Computed values

| crystal | symmetry | case | method | remark | result |
|---|---|---|---|---|---|
| gallium arsenide | - | interstitial boron atom (Bᵢ), net charge +1 per defect, number density 1 x 10^20/cm^3, scattering by free charge carriers excluded | r2SCAN + T-matrix and Boltzmann transport | this method missed its lab check on dopants that give free carriers; the defect's scattering is probably a little low | lattice thermal conductivity at 300 K with defect scattering from force-constant changes only (defect mass neglected) 21.7 W/(m K) |
| gaseous LuS | - | name: lutetium monosulfide | binary-encounter-Bethe (BEB) theory on Hartree-Fock orbitals with an ωB97M-V threshold | not checked against measurements; Hartree-Fock's electronic state may differ from DFT's | total electron impact ionisation cross-section at 50 eV 10.2 Å²; total electron impact ionisation cross-section at 70 eV 10.0 Å²; total electron impact ionisation cross-section at 100 eV 9.23 Å²; total electron impact ionisation cross-section at 200 eV 7.02 Å²; total electron impact ionisation cross-section at 500 eV 4.24 Å²; total electron impact ionisation cross-section at 1000 eV 2.71 Å² |
| the asymmetric 73° grain boundary (4 -1 -3)/(-2 1 15) in D023 Al3Zr | - | - | RPBE | not checked against measurements | excess energy of the grain boundary per unit area 1.1 J m-2 |
| the gas-phase dissociation InCl(OH)2⁺ → InCl(OH)⁺ + OH | - | - | ωB97M-V//ωB97X-D3(BJ) | not checked against measurements | E_diss at 0 K 0.97 eV |
| gaseous WOBr4 | - | 10 Pa diluted in 100 Pa N₂ | unimolecular rate theory on CCSD(T)//PBE0-D3(BJ) | the same calculation in ωB97M-V missed its lab check on main-group rates | log k upper limit (base 10, k in s⁻¹) for total one-step unimolecular decomposition at 100 °C -10.6; log k upper limit (base 10, k in s⁻¹) for total one-step unimolecular decomposition at 200 °C -5.3; log k upper limit (base 10, k in s⁻¹) for total one-step unimolecular decomposition at 300 °C -2.1; log k upper limit (base 10, k in s⁻¹) for total one-step unimolecular decomposition at 400 °C 0.0; lower bound on the temperature at which the total one-step unimolecular decomposition rate reaches 0.01 s⁻¹ 305 °C |
| gaseous VOF⁻ | - | quartet, anion of: fluorooxovanadium | ωB97X-D3(BJ) | - | harmonic vibrational frequency of mode 1 of 3 (ascending order) 158 cm^-1; harmonic vibrational frequency of mode 2 of 3 (ascending order) 548 cm^-1; harmonic vibrational frequency of mode 3 of 3 (ascending order) 946 cm^-1 |
| the aqueous half-reaction [MoF(OH)3(H2O)2] + e⁻ ⇌ [MoF(OH)3(H2O)2]⁻ | - | - | r2SCAN-D4/SMD//B3LYP-D4 with 12 explicit outer waters | the method's mean absolute error on like measurements is 0.30 V | E°_red (vs. SHE) -0.56 V |
| clean (010)-oriented NiSi surface (Pnma convention, b shorter than a and c) | - | surface Ni atom (bonded to 4 Si, and to C of the adsorbate; 0.2 Å above the adsorbate-free surface's top heavy atom) beside reacted Cr(CO)6 (split into C5CrO5 (on Ni and Si) and CO (on Ni)), adsorption density 0.89 nm⁻² | r2SCAN ΔSCF on r2SCAN+rVV10 geometries | its lab check passed, but had no case like this; the thin slab distorts; the surface is metastable, as it has a lower form; other products may be lower | Ni 2p3/2 relative binding energy (substrate line set to zero) 0.01 eV; Ni 2p3/2 core-level shift excluding final-state screening, relative to the same line of the substrate 0.01 eV; Ni 2p3/2 core-level shift from the substrate line (final-state part only) 0.00 eV |
| monoclinic ZrO2 | P21/c | Ti on Zr's site, charge +1, spin 1/2, about C1 symmetry, nucleus: O with 3 Zr at 2.16 to 2.24 Å and 1 Ti at 2.29 Å, 2.85 Å from the atom with the most spin | HSE06 hybrid DFT | a lower, rearranged state exists | site-projected net spin of p character (PAW sphere) 0.016 electrons |
| indium gallium oxide (amorphous, 1 In per 5 Ga) | - | Ga atom (with a share of the trapped electrons; neighbours O at 1.81, 1.88 and 1.89 Å; nearest metal In at 2.58 Å; 2.74 Å from the defect) at interstitial H (charge -1; as a hydroxyl; nearest metals Ga at 2.6 Å, Ga at 2.6 Å, Ga at 2.7 Å, Ga at 2.8 Å and Ga at 2.8 Å) | r2SCAN meta-GGA | not checked against measurements; a learned potential made the glass; metals trap two of the electrons, and in HSE06 such forms are almost never as stable as charge +1; includes a lasting rearrangement of the glass; without the cell's charged background, about 0.2 eV higher per unit of positive charge; with the core hole its sign may differ | ΔE_B(Ga 1s, initial state) with respect to the pristine-film Ga average -0.02 eV; Ga 1s binding energy shift in the initial-state approximation, relative to the same atom without the defect 0.08 eV |
| gas-phase reaction SnMe3(OtBu) → SnMe2(OtBu) + Me | - | - | a collision-limit estimate on PBE0-D3(BJ) | not checked against measurements | log10 of the upper-bound first-order rate constant (s⁻¹) in the high-pressure limit at 200 °C -12.2; log10 of the upper-bound first-order rate constant (s⁻¹) in the high-pressure limit at 300 °C -6.8; log10 of the upper-bound first-order rate constant (s⁻¹) in the high-pressure limit at 400 °C -3.1 |
| gas-phase reaction MoO2Br2 + SiF(OSiH3)3 → MoO2BrF + SiBr(OSiH3)3 | - | second reactant: a molecular model of a fluoride; surface modeled: silica | ωB97X-D3(BJ) | - | ΔS‡(298 K, 1 bar) relative to separated reactants on the singlet surface -220.5 J/(mol K); vibrational zero-point component of Δ‡H on the singlet PES referenced to the separated reactants 3.7 kJ mol⁻¹ |